Simulation summary

HSE06 hybrid DFT gives Li₄CoRuO₆ (#5) a calculated band gap of 2.76 eV.
r2SCAN meta-GGA gives LaRh₂Zn₂ (#139) a resistivity times mean free path along worst axis of 21.2 ×10⁻¹⁶ Ω m².
r²SCAN+rVV10 gives C₁₄H₁₈BrNO₃S (#2) an electrons per atom (filled shells, C 2p) of 2.9, a band centre from the valence band top (filled shells, C 2p) of -4.44 eV, an electrons per atom (filled shells, H 1s) of 0.7, a band centre from the valence band top (filled shells, H 1s) of -4.87 eV, an electrons per atom (filled shells, O 2p) of 4.6 and a band centre from the valence band top (filled shells, O 2p) of -3.53 eV.
r2SCAN meta-GGA predicts that Ca₃Pd₂P₄ (#12) has a volume of 19.4 Å³ per atom.
r²SCAN+rVV10 predicts that Tl₂HfBr₂Cl₄ (#12) has a quadrupole coupling size (Cl) of 7.47 MHz and a highest NQR line (Cl) of 3.76 MHz.
r2SCAN meta-GGA gives Zr₆MnGe₂ (#189) a magnetic moment of 0.25 μB per atom.
r²SCAN+rVV10 predicts that Fr₂AuSbCl₆ (#225) has a mean Bader charge (Fr) of 0.89 e, a mean Bader charge (Au) of 0.51 e, a mean Bader charge (Sb) of 1.60 e and a mean Bader charge (Cl) of -0.65 e.
r2SCAN meta-GGA predicts that InSn₄ (#71) has a nearest neighbours (In–Sn) of 3.23 Å and a nearest neighbours (Sn–Sn) of 3.25 Å.
r2SCAN meta-GGA gives Cs₂Zr(IO₃)₆ (#148) an electrons per atom (filled shells, O 2p) of 4.9 and a band centre from the valence band top (filled shells, O 2p) of -2.14 eV.
r²SCAN+U gives Li₂CaMoF₈ (#82) a calculated band gap of 3.56 eV.
r2SCAN meta-GGA gives CoRh5Ir2 (I4/mmm) a resistivity times mean free path along worst axis of 8.37 ×10⁻¹⁶ Ω m².
r2SCAN meta-GGA predicts that YbRhGe (#62) has a width of hyperbolic range of 0.00 eV and a mean interband ε2 from 800 to 2500 nm of 38.
r²SCAN+U+rVV10 predicts that K2MoOCl5 (I4mm) has a formation energy of -1.74 eV per atom.
r2SCAN meta-GGA predicts that In₇IrTaO₈ (#216) has an electrons per atom (filled shells, Ta 5d) of 2.5, a band centre from the Fermi level (filled shells, Ta 5d) of -7.15 eV, an electrons per atom (filled shells, O 2p) of 4.8 and a band centre from the Fermi level (filled shells, O 2p) of -5.64 eV.
r²SCAN shifted to the HSE06 gap gives LiTlZnSe₂ (#12) a refractive index at 589 nm (at 4° from a) of 2.80, a refractive index at 589 nm (along b) of 2.86 and a refractive index at 589 nm (nearly perpendicular to the ab plane) of 3.06.
r²SCAN+U+rVV10 predicts that Ga₂VBr₈ (#12) has an electron density of states mass of 0.55 m_e, an effective density of conduction states at 300 K of 1e+19 per cm³, a distance to the next conduction band of its spin of 0.60 eV, a hole mass of 47 m_e, a hole density of states mass of 11 m_e and an effective density of valence states at 300 K of 9.7e+20 per cm³.